Computed values

Crystal	Symmetry	Case	Functional	Remark	Result	experiment
AgMnBr3	C2/m, No. 12	(010) facet, slab thickness = 12.2 Å	r2SCAN meta-GGA	-	magnetic moment per atom 1.00 μB/atom	-
BaAl2Ge2	I4/mmm, No. 139	(101) facet, slab thickness = 12.1 Å	DFT (PBEsol)	-	electron work function 4.14 eV	-
Zr4SeS7	R3m, No. 160	-	r2SCAN meta-GGA	-	transverse sound velocity vt of the polycrystalline aggregate 2.775 km/s; Debye temperature ΘD from the average sound velocity 316.3 K	-
TiNbGa6	P4/mmm, No. 123	Si atom occupying a Ga lattice site (next to 8 Ga and 4 Nb), 1 out of 24	HSE06 hybrid DFT	-	density of states within about 0.4 eV of the Fermi energy 0.186 states/eV per atom	-
Cd2OS	Pnma, No. 62	Zn atom occupying a Cd lattice site (4-fold site), 1 out of 16	r2SCAN meta-GGA	-	substitutional energy -0.66 eV	-
CsPtF6	R-3m, No. 166	(11-20) facet, slab thickness = 4.0 Å	r2SCAN meta-GGA	-	γ_surf 0.11 J/m²	-
In6AsSb5	Amm2, No. 38	(110) facet, slab thickness = 8.4 Å	HSE06 hybrid DFT	doubtful	electron work function 4.13 eV	-
Ag2SnSe3	Cm, No. 8	Pb atom occupying a Sn lattice site, 1 out of 6	HSE06 hybrid DFT	-	calculated largest gap near EF 0.566 eV; calculated HOMO-LUMO energy gap ΔEHL 0.566 eV	undoped Ag2SnSe3 (phase not stated): band gap 0.81 eV (293 K, photoelectric gap, photoconductivity)
TiRuRhZn	F-43m, No. 216	(110) facet, slab thickness = 4.3 Å	DFT-LDA	-	electron work function 4.59 eV	-
CaPd2Sn	Pmmn, No. 59	neutral vacancy on the Pd sublattice, 32-atom supercell	DFT (PBEsol)	-	density of states within about 0.4 eV of the Fermi energy 0.436 states/eV per atom	-
MoIrSi	Pnma, No. 62	As atom occupying a Si lattice site, 1 out of 8	OFR2	doubtful: it includes the strain energy of another functional's geometry	substitutional energy 1.20 eV	-
Fe8Co4SiGe3	P-43m, No. 215	-	r2SCAN meta-GGA	-	calculated VBM–CBM gap 0.00 eV	-
Cs3Cd3SCl5Br3	Cm, No. 8	intermediate defect pair	GW (G0W0 from r2SCAN)	-	calculated largest gap near EF 2.324 eV; calculated HOMO-LUMO energy gap ΔEHL 2.324 eV	-
Co5GaBC	Imm2, No. 44	-	r2SCAN meta-GGA	doubtful	volume 9.7 Å³/atom	-
BaCaMg	C2/m, No. 12	Na atom occupying a Ca lattice site, 1 out of 12	DFT (PBEsol)	-	substitutional energy 0.12 eV	-
RhPtGa4	P4/mmm, No. 123	neutral vacancy on the Rh sublattice, 48-atom supercell	HSE06 hybrid DFT	-	density of states within about 0.4 eV of the Fermi energy 0.373 states/eV per atom	-
Cd3MgZn2Se5Te	Cm, No. 8	-	PET-MAD-S 1.6+D3(BJ) (machine-learned potential)	-	transverse sound velocity vt of the polycrystalline aggregate 1.888 km/s; Debye temperature ΘD from the average sound velocity 210.9 K	-
Nb12InSb3	Pmmm, No. 47	neutral interstitial C atom, 32-atom supercell	HSE06 hybrid DFT	doubtful: the average over energy may be far from the value at the Fermi level itself, and can even change the other way	density of states within about 0.4 eV of the Fermi energy 0.477 states/eV per atom	-
high-pressure clinoenstatite (MgSiO3)	-	Cr atom occupying a Si lattice site, 1 out of 8	r2SCAN meta-GGA	doubtful: two programs disagree under PBEsol	maximum local spin moment 1.565 μ_B	-
Ca4Ag4Te4ICl3	Cm	-	rev-vdW-DF2	-	calculated VBM–CBM gap 1.61 eV	-
TiGeTe4	Cmc2_1, No. 36	-	r2SCAN+rVV10+SOC	doubtful: the gap is so narrow that the bands may be inverted	me* 0.43 m0	-
SbGaSe2Te	-	sheet	TASK	doubtful	electron affinity χ 4.47 eV	-
MgCdZnTe3	Imm2, No. 44	-	HSE06 hybrid DFT	-	calculated minimum vertical band gap 2.128 eV	-
In3GaAsSb3	R3m, No. 160	(11-20) facet, slab thickness = 11.2 Å	vdW-DF3-opt2	-	electron affinity χ 4.38 eV	-